DFT results

1. ordered BiTa₀.₅Nb₀.₅O₄ [P2]: TASK median of the optical transition energies 7.566 eV
2. Pt-Ag-Au compound Pt₈AgAu [P2/m]: vdW-DF-cx (remark: doubtful: it includes the strain energy of another functional's geometry) alloy formation enthalpy from the R-3m parent compounds Pt₄Ag and Pt₄Au -5.994 meV per atom
3. hafnium titanium vanadium selenide Hf₂TiV₂Se₁₀ [P-3m1], Ti_Hf⁰, vs. pure elements, 45 atoms/cell: r2SCAN+D3(BJ) (remark: doubtful: it includes the strain energy of another functional's geometry) defect formation energy 0.73 eV
4. Zr₄CN₃(11-20) surface [P-3m1], t_film = 8.0 Å: GGA-PBEsol surface energy γ 2.89 J/m²
5. nickel vanadium selenide NiV₂Se₄ [P-1]: r²SCAN unit cell dimension a 3.395 Å, b lattice parameter 6.170 Å, unit-cell edge length c 6.680 Å, theoretical density 6.569 g/cm^3, mean nearest-neighbour (NN) spacing 2.443 Å, Ni–neighbour distance averaged over the 6 closest atoms 2.491 Å
6. ordered Hf₀.₅Ti₀.₅O₂ [Pnc2], Vac_Ti⁰, vs. pure elements, 24 atoms/cell: GGA-PBEsol defect formation energy 15.98 eV
7. SnPtS₂Te₂ [Pm]: rVV10 (remark: doubtful: it relaxed to a cell whose proportions differ from the given one's by over 8%) incompressibility 45 GPa
8. MgB₂S₄(100) surface [I4/m], t_film = 13.5 Å: PBEsol+D3 (remark: doubtful: it includes the strain energy of another functional's geometry) surface energy γ 0.61 J/m²